DFT results

At the DFT-PBEsol level, a sheet of CoBr2 shows a lowest optical phonon at the zone centre (negative if imaginary) of 89.57 cm⁻¹.